First-principles data

Lu2Si3N4O3 [P-421m], (100) surface, 3.8 Å film | PBEsol | VBM depth below vacuum: 5.31 eV
CaCdF4 [P4/mmm], (101) surface, 12.7 Å film | revPBE+D3(BJ) | VBM depth below vacuum: 7.93 eV